{"formula": "S7SeSn3Ta", "sg": "P3m1", "case": "Nb on the Ta site, 1 in 4", "xc": "HSE06+D3(BJ)", "remark": "doubtful: it includes the strain energy of another functional's geometry", "energy of substitution [eV]": 0.1}
{"formula": "AgCuGeHgS4", "sg": "I-4", "case": "P on the S site, 1 in 16", "xc": "r²SCAN", "energy of substitution [eV]": 1.1}
{"formula": "L21 Au2InZr", "case": "Pt on the Au site, 1 in 16", "xc": "HSE06", "remark": "doubtful", "energy of substitution [eV]": -1.2}
{"formula": "Na2LiAu3", "sg": "P63/mmc", "case": "Mg substituting for Na, 1 in 12", "xc": "optB88-vdW", "remark": "doubtful: it includes the strain energy of another functional's geometry", "energy of substitution [eV]": 0.1}
{"formula": "In4AlN5", "sg": "I-4m2", "case": "C substituting for N (site 3 of 3), 1 in 25", "xc": "SevenNet-0 (machine-learned potential)", "energy of substitution [eV]": 2.8}
{"formula": "CdF6MgRb2", "sg": "P4/mmm", "case": "Br on the F site (next to 2 Cd), 1 in 18", "xc": "r²SCAN", "energy of substitution [eV]": 3.5}
{"formula": "Al2NSc6", "sg": "Fm-3m", "case": "Pb on the Al site, 1 in 8", "xc": "PET-OMAD-S (machine-learned potential)", "energy of substitution [eV]": -0.3}
{"formula": "Cr2N2TiW", "sg": "P4mm", "case": "S on the N site (next to 1 Cr, 1 Ti and 4 W), 1 in 8", "xc": "HSE06", "energy of substitution [eV]": 4.0}
{"formula": "MgCdHg6S8", "sg": "P-42m", "case": "Br substituting for S (next to 1 Cd and 3 Hg), 1 in 16", "xc": "PET-MAD-S 1.6 (machine-learned potential)", "energy of substitution [eV]": -0.5}
{"formula": "Ag4Rb2S3", "sg": "C2/m", "case": "Se on the S site (site 2 of 3), 1 in 12", "xc": "r2SCAN+SOC", "remark": "doubtful: it includes the strain energy of another functional's geometry", "energy of substitution [eV]": 0.0}
{"formula": "Co2NiCu3Al6", "sg": "Cm", "case": "Zn substituting for Cu (site 2 of 3), 1 in 9", "xc": "PBEsol", "energy of substitution [eV]": 0.7}
{"formula": "C4Hf2Ti3", "sg": "C2/m", "case": "B on the C site (next to 1 Hf and 5 Ti), 1 in 12", "xc": "N12", "remark": "doubtful: it includes the strain energy of another functional's geometry", "energy of substitution [eV]": 0.8}
{"formula": "AlCNb2 MAX phase", "sg": "P63/mmc", "case": "Hg on the Al site, 1 in 8", "xc": "PET-OMat-S (machine-learned potential)", "energy of substitution [eV]": 1.0}
{"formula": "Cd2CsP2Rb", "sg": "P-3m1", "case": "Sb on the P site, 1 in 8", "xc": "r²SCAN", "energy of substitution [eV]": 0.0}
{"formula": "Nb5Te4", "sg": "I4/m", "case": "Ge on the Nb site (12-fold site), 1 in 15", "xc": "PBEsol", "energy of substitution [eV]": 0.6}
{"formula": "ordered AlTe0.5Se0.5", "sg": "P3m1", "case": "Cd on the Al site (site 2 of 4), 1 in 16", "xc": "PBEsol+D3(BJ)", "remark": "doubtful: it includes the strain energy of another functional's geometry", "energy of substitution [eV]": 0.6}